At the r²SCAN+rVV10 level, La4Te3 (space group I-43d) shows a B<sub>0</sub> of 63 GPa.
At the HSE06 level, Li3LaAs2 (space group P-3m1) shows a calculated minimum direct band gap of 1.39 eV and a calculated band-gap energy (incl. SOC) of 0.79 eV.
According to r²SCAN+rVV10, the (210) surface of PtSbAs (space group P213) (remark: may be polar) has a surface energy σ of 1.55 J/m^2.
According to r²SCAN+D4, the (0001) surface plane of 3R-tungsten disulphide has a surface energy σ of 0.17 J/m^2.
At the r²SCAN level, Ni<sub>17</sub>Co<sub>12</sub> (space group I-43m) shows a Wulff shape elongation of 1, a flatness of the crystal's equilibrium form of 1, an average surface energy of the equilibrium crystal shape of 2.32 J/m^2, an E<sub>form</sub> (5 nm NP) of 0.255 eV per atom, a sphericity (Wulff construction) of 0.97 and a proportion of the equilibrium crystal habit covered by {100} faces of 13 %.
According to HSE06, KNa3Ga4Te8 (space group Cc) has a calculated energy band gap of 1.82 eV.
According to r²SCAN, SnAuLa (space group F-43m) has a B<sub>0</sub> of 75 GPa.
At the r²SCAN+rVV10 level, Al<sub>2</sub>Ir<sub>4</sub>Ta<sub>3</sub>Sb<sub>3</sub> (space group P-42m) shows a ρ<sub>calc</sub> of 12.52 g/cm3, an energy relative to competing phases of 58 meV atom⁻¹ and a cohesive energy E<sub>c</sub> of 6.54 eV per atom.
According to r²SCANh, Sc<sub>5</sub>AsS<sub>6</sub> (space group P1) has a calculated energy band gap of 1.34 eV.
At the r²SCAN+rVV10 level, RuSc<sub>4</sub>Cl<sub>6</sub> (space group Pbam) shows a volume of 25.0 Å^3/atom.
At the r²SCAN level, Gd<sub>2</sub>NH (space group R-3m) shows a ρ<sub>calc</sub> of 8.84 g/cm3, an energy relative to competing phases of 68 meV atom⁻¹, a cohesive energy E<sub>c</sub> of 4.89 eV per atom and a DOS at the Fermi level of 0.52 per eV per atom.
At the r²SCAN level, Al<sub>7</sub>Sr<sub>2</sub>Ge (space group P4/mmm) shows a volume of 22.0 Å^3/atom.
At the r²SCAN+rVV10 level, hexagonal TlTa₇Mo₂N₁₀ (space group #187) shows a volume of 11.2 Å^3/atom.
According to RPBE, the (1 1 0) surface plane of SnCu<sub>4</sub>Mn (space group F-43m) (slab: large) has a RPBE-calculated hydrogen adsorption energy ΔE_H* of -0.30 eV, a ΔE<sub>ads</sub>(CH<sub>3</sub>) at the RPBE level of 0.89 eV and a RPBE ΔΔE_ads (H − CH<sub>3</sub>) of -1.19 eV.
At the r²SCAN level, PbMgO3 (space group R-3) shows a volume of 12.2 Å^3/atom.
According to GGA-PBEsol, orthorhombic LaYO3 (space group Pnma) has a calculated minimum direct band gap of 4.42 eV.
At the r²SCAN+rVV10 level, Ca4PrTb3Al4Te16 (space group P1) shows a ρ<sub>calc</sub> of 4.91 g/cm3 and an energy relative to competing phases of 24 meV atom⁻¹.
According to r²SCAN, Zr7N9 (space group C2/m) has a shear modulus of 127 GPa and an E-modulus of 323 GPa.
At the G₀W₀@r²SCAN level, Ga2AlS4 (space group R-3m) shows a calculated G0W0 band gap of 3.06 eV.
At the r²SCAN level, As<sub>7</sub>PO<sub>20</sub> (space group P1) shows a magnetic moment of 0.00 Bohr magnetons per atom.
According to r²SCAN, aluminum oxide (space group Pm) has a formation energy per atom of -3.24 eV per atom. In experiments on Al2O3 (corundum, R-3c), the formation enthalpy is -1675.7 kJ/mol (single crystal, 298.15 K, combustion calorimetry).
According to r²SCAN, the (0 1 3) surface plane of MgK<sub>2</sub>H<sub>4</sub> (space group Pnma) has a surface energy σ of 0.24 J/m^2.
According to HSE06, Sr16Co7PdMo8O48 (space group P-1) has a ρ<sub>calc</sub> of 5.78 g/cm3 and an energy relative to competing phases of 24 meV atom⁻¹.
According to r²SCAN+U+rVV10, the (31-1) surface of Ca2Ni3O8 (space group C2/m) (no spin) has an ionization potential of 6.16 eV.
According to r²SCAN+rVV10, HfZnTe (space group P4/nmm) has a ρ<sub>calc</sub> of 9.72 g/cm3, an energy relative to competing phases of 273 meV atom⁻¹, a cohesive energy E<sub>c</sub> of 3.99 eV per atom and a DOS at the Fermi level of 0.80 per eV per atom.
At the r²SCAN level, interstitial C in Ni2AlGe (space group P21) shows a binding energy E<sub>b</sub> of one inserted C atom of -3.35 eV, a relaxation volume Ω<sub>rel</sub> of an interstitial carbon atom of 10.8 Å³ and a change in total magnetization of the cell upon insertion of one C atom of 0.00 Bohr magnetons.
At the r²SCAN level, RuAc<sub>5</sub>S<sub>4</sub> (space group P6<sub>3</sub>/mmc) shows a formation energy per atom of -1.76 eV per atom.
At the r²SCAN level, the (0 1 0) surface plane of BeReLaB<sub>3</sub> (space group Pbam) shows a vacuum work function of 3.34 eV.
At the r²SCAN+U+rVV10 level, Na2Co5O10 (space group P-1) shows a volume of 11.0 Å^3/atom.
According to HSE06, PdBa<sub>2</sub>O<sub>3</sub> (space group Immm) has a calculated minimum direct band gap of 2.18 eV, a ρ<sub>calc</sub> of 6.83 g/cm3 and an energy relative to competing phases of -40 meV atom⁻¹.
According to r²SCAN, Bi6O8S (space group R-3) has a formation energy per atom of -1.18 eV per atom.
According to r²SCAN, Bi<sub>2</sub>AgO<sub>6</sub> (space group C2/m) has a B<sub>0</sub> of 90 GPa.